Calculated properties

According to DFT (r2SCAN), a (10-11) slab of Ge2O6Zr [P-31m, trigonal] (12.4-Å-thick slab) has a surface energy of 1.26 J/m².

At the DFT (PBEsol) level, Ge on the As site in AsIn6P4Sb [P3m1, trigonal] (1 out of 4) (remark: doubtful: the moment doesn't fit the electron count, so bands are partly filled on this k-mesh) shows a net spin moment of the cell of 0.552 μB and a largest spin moment on one atom of 0.055 μB.

At the DFT (r2SCAN) level, C2GeSiSn4 [Pm, monoclinic] (remark: doubtful: the cell and its end members may not have kept one structure) shows an energy of mixing from Ge5SiC2 and Sn5SiC2 in the Pm structure of -26.03 meV/atom.

According to DFT (PBEsol), Cu2FeInSe4 [I-42m, tetragonal] has a density of states within about 0.4 eV of the Fermi level of 0.506 states/eV per atom, a spin polarisation near the Fermi level of -15.16 % and a largest spin moment on one atom of 3.118 μB.

According to r2SCAN+rVV10, a (100) slab of CoGeNi [Pmc21, orthorhombic] (9.4-Å-thick slab) (remark: doubtful: it includes the strain energy of another functional's geometry) has a surface energy of 1.79 J/m².

At the r2SCAN+rVV10 level, a (10-10) slab of MgNSc2 [P63/mmc, hexagonal] (5.5-Å-thick slab) (remark: doubtful) shows a density of states within about 0.2 eV of the Fermi level of 0.909 states/eV per atom.

According to PET-OMat-S (machine-learned potential), a (010) slab of Al6NbW [C2/m, monoclinic] (7.7-Å-thick slab) has a surface energy of 1.81 J/m².

At the vdW-DF-C09 level, the (010) surface of Zr2NiCu [P21/m] (8.3 Å film) shows a density of states within about 0.2 eV of the Fermi level of 0.984 states/eV per atom.

At the MACE-MPA-0 (machine-learned potential) level, a neutral Au vacancy defect in AuO2Y [R-3m, rhombohedral] (pure-element reservoirs, 28-atom supercell) shows a formation energy of 0.46 eV.

At the DFT (r2SCAN) level, Mn substituting for Cr in CrPt7 [Fm-3m] (1 in 4) shows a density of states within about 0.4 eV of the Fermi level of 1.188 states/eV per atom, a spin polarisation near the Fermi level of 20.14 %, a net spin moment of the cell of 18.36 μB and a largest spin moment on one atom of 4.304 μB.

At the HISS level, a (010) slab of Co3Ni6Pd [P21/m, monoclinic] (7.0-Å-thick slab) (remark: doubtful: it includes the strain energy of another functional's geometry) shows a surface energy of 1.06 J/m².

According to DFT (PBEsol), a (10-10) slab of Sc8Te [P-62m, hexagonal] (21.7-Å-thick slab) has a density of states within about 0.2 eV of the Fermi level of 1.358 states/eV per atom.